When Sr2SH2 in P-3m1 (on the lattice of Ba2SH2) is calculated with HSE06+BSE, the E_b^exc of the direct-exciton ground state is 0.819 eV, the lowest bright exciton energy is 3.335 eV and the index of refraction n at a wavelength of 589 nm accounting for electron-hole attraction is 2.247.